Calculations on monoclinic Ag2CdGeSe3Te (Cm) with HSE06 yield a calculated direct band gap of 0.69 eV.